orthorhombic Ba2La2O5 in Pnma, orthorhombic
functional: r2SCAN+rVV10
remark: with most of the surface rearranged
elongation of the Wulff polyhedron: 1.04
flatness of the crystal's equilibrium form: 1.038
fractional area of the dominant set of symmetry-equivalent faces on the Wulff polyhedron: 49 %
mean surface energy of the equilibrium morphology: 0.87 J/m2
ΔEf (5 nm particle): -3.114 eV/atom
sphericity Ψ of the equilibrium particle shape: 0.94

triclinic PdIn7Se20 in P1, triclinic, (010) surface
functional: r2SCAN+rVV10
surface energy γ: 0.18 J/m2

orthorhombic Sc2Mo3O12
functional: NEVPT2
Cr³⁺ ⁴T2 band energy: 1.877 eV
position of the Cr³⁺ ⁴T_1(⁴F) absorption band: 2.87 eV

hexagonal BaPd3Ga2 in P6/mmm, hexagonal, (11-22) surface
functional: DFT-r2SCAN
WF: 3.46 eV